Computed values

At the DFT (PBEsol) level, TiSiO4 (F-43m) (with the lattice vectors of SnSiO4) shows an avg. NN distance r_NN of 1.700 Å and a mean bond length between the Ti site and its 4 nearest neighbours of 1.851 Å.
According to DFT (PBE), NaLi2F3 (I4/mmm) (+2% strain along [001], no Poisson relaxation) has an avg. NN distance r_NN of 2.025 Å, a minimum first-shell coordination distance d_min of Na of 2.189 Å and a longest Na–X distance (X = first-shell neighbor) of 2.290 Å.
According to DFT (PBEsol), Ni2ReSn (Fm-3m) (with the lattice vectors of Ni2MnSn) has an avg. NN distance r_NN of 2.581 Å and a mean bond length between the Re site and its 8 nearest neighbours of 2.581 Å.
According to DFT (PBEsol), RbSbF6 (R-3) (with the lattice vectors of CsSbF6) has an avg. NN distance r_NN of 2.055 Å and a mean bond length between the Rb site and its 12 nearest neighbours of 3.179 Å.
According to DFT (PBE), Cs2PbSnBr6 (P4/mmm) (+2.4% biaxial strain in the (110) plane, other dimensions held) has an avg. NN distance r_NN of 3.254 Å, a minimum first-shell coordination distance d_min of Cs of 4.215 Å and a longest Cs–X distance (X = first-shell neighbor) of 4.331 Å.
According to DFT (PBEsol), TiWRu2 (P4/mmm) (with the lattice vectors of TiNbRu2) has an avg. NN distance r_NN of 2.650 Å and a mean bond length between the W site and its 14 nearest neighbours of 2.885 Å.
At the DFT (PBE) level, LuTaO4 (P-4m2) (remark: doubtful) shows an avg. NN distance r_NN of 2.075 Å, a lattice parameter c of 5.392 Å and a mean bond length between the Lu site and its 4 nearest neighbours of 2.144 Å.
At the DFT (r2SCAN) level, ordered Ga0.5Al0.5P (P3m1) (+1% strain along [0001], no Poisson relaxation) shows an avg. NN distance r_NN of 2.370 Å, a minimum first-shell coordination distance d_min of P of 2.368 Å and a longest P–X distance (X = first-shell neighbor) of 2.397 Å.
At the DFT (r2SCAN) level, HgP4 (P41212) (with the lattice vectors of ZnP4) shows an avg. NN distance r_NN of 2.206 Å and a mean bond length between the Hg site and its 6 nearest neighbours of 2.648 Å.
At the DFT (LDA) level, Lu3InGaN5 (R3m) (on the lattice of Sc3InGaN5) shows an avg. NN distance r_NN of 2.196 Å and a mean bond length between the Lu site and its 6 nearest neighbours of 2.232 Å.
According to PBE+D3(BJ), TlInS3 (R3m) (on the lattice of TlInSe3) has an avg. NN distance r_NN of 2.670 Å and an average distance from the S site to the atoms in its nearest-neighbour shell of 2.778 Å.
At the DFT (PBE) level, TiO2 (Fm-3m) (with the lattice vectors of ZrO2) shows an avg. NN distance r_NN of 2.218 Å and a mean bond length between the Ti site and its 8 nearest neighbours of 2.218 Å.
At the DFT (PBEsol) level, Pb3Si5 (P1) (with the lattice vectors of Sn3Si5) shows an avg. NN distance r_NN of 2.611 Å and a mean bond length between the Pb site and its 4 nearest neighbours of 3.048 Å.
At the DFT (PBEsol) level, LiOsO3 (R-3c) (under biaxial strain of +3% in the (10-10) plane, other dimensions fixed) shows an avg. NN distance r_NN of 1.960 Å, a minimum first-shell coordination distance d_min of Li of 1.972 Å and a longest Li–X distance (X = first-shell neighbor) of 1.996 Å.
At the DFT (PBEsol) level, Fe2PtCo (I4/mmm) (on the lattice of Fe2PtPd) shows an avg. NN distance r_NN of 2.648 Å and a mean bond length between the Co site and its 12 nearest neighbours of 2.658 Å.
According to PBE+D3(BJ), NbF5 (I4/m) (with the lattice vectors of BiF5) has an avg. NN distance r_NN of 1.918 Å and a mean bond length between the Nb site and its 6 nearest neighbours of 1.968 Å.